Calculated properties

Formula  Space group  Theory  Wavenumber of the lowest-lying optical phonon at the Brillouin zone centre (negative if imaginary) [1/cm]
tetragonal CdAt2  P42/nmc, no. 137  HSE06+D3  16.12